Simulation summary

## ordered Sc0.8In0.2N (#166), +3% biaxial strain in the (0001) plane
LDA results
conduction-band effective mass: 0.40 m_e

## AuBi3 (#123)
PBE results
average volume per atom: 32.1 Å3/atom